First-principles data

## CoRuMoNb in F-43m, No. 216
DFT-PBEsol results
remark: doubtful
net magnetic moment μ: 0.13 μ_B/atom

## B2 AlFe, -1% uniaxial strain along [110]
DFT-HSE06 results
remark: doubtful: the cells may be in different spin or electronic states, so their differences needn't come from the stated change
net magnetic moment μ: 0.47 μ_B/atom

## Ni5Au3 in I-4m2, No. 119
TM results
net magnetic moment μ: 0.31 μ_B/atom

## Au3Cr in Pm-3m, No. 221, +1% biaxial strain in the (001) plane
DFT-r2SCAN results
net magnetic moment μ: 1.15 μ_B/atom

## Fe2Sc2Ge3 in Cmcm, No. 63
DFT-PBEsol results
net magnetic moment μ: 0.43 μ_B/atom

## Bi3RhMn in Cmmm, No. 65
DFT (LDA) results
net magnetic moment μ: 0.80 μ_B/atom

## Co3U2Si in P6_3/mmc, No. 194, +1.2% biaxial strain in the (0001) plane
BEEF-vdW results
net magnetic moment μ: 0.28 μ_B/atom

## Al3MnNi2Y3 in P-62m, No. 189, spins parallel
LDA (VWN) results
net magnetic moment μ: 0.29 μ_B/atom

## MnNa2TeO6 in R3, No. 146, spins alternating (0001) planes
DFT-HSE06 results
net magnetic moment μ: 0.00 μ_B/atom

## BiTl2IrO8 in Cmmm, No. 65
LAK results
net magnetic moment μ: 0.17 μ_B/atom

## Ta2Mn4FeIr in Pm
DFT-PBEsol results
remark: not the ground state
net magnetic moment μ: 0.66 μ_B/atom

## Ni2Co20FeMn in Amm2, No. 38
DFT-PBEsol results
remark: doubtful
net magnetic moment μ: 1.29 μ_B/atom